Simulation summary

vapor-phase conversion of TiCl4 and Zn(C2H5)2 into Ti(C2H5)Cl3 and Zn(C2H5)Cl by exchange of ligands by PW6B95-D3(BJ) on a saddle from the learned potential OrbMol-v2 (remark: not checked against measurements; DFT didn't confirm this saddle) -> singlet transition-state energy without ZPE relative to the free reactants -12.6 kJ mol⁻¹
gas-phase reaction PtCl2(CO)2 + CH3OH → Pt(CH3O)Cl(CO)2 + HCl by r2SCAN-D4 on a saddle from the learned potential OrbMol-v2 (remark: not checked against measurements; DFT didn't confirm this saddle) -> relative electronic energy of the singlet TS for step 2 of 2 (separated reactants taken as zero) 72.3 kJ mol⁻¹
the gas-phase abstraction Al(CH3)2Cl + SiH3 → Al(CH3)2 + SiH3Cl by PBE0-D3(BJ) on a saddle from the learned potential OrbMol-v2 (remark: not checked against measurements; DFT didn't confirm this saddle) -> TS electronic energy relative to isolated reactants (doublet surface) 24.9 kJ mol⁻¹
gas-phase oxidative addition Ru(tmm)(CO)2 + HI → RuH(tmm)I(CO)2, tmm: trimethylenemethane by PBE0-D3(BJ) on a saddle from the learned potential OrbMol-v2 (remark: not checked against measurements; DFT didn't confirm this saddle) -> transition-state electronic energy relative to the separated reactants (triplet path) 96.5 kJ/mol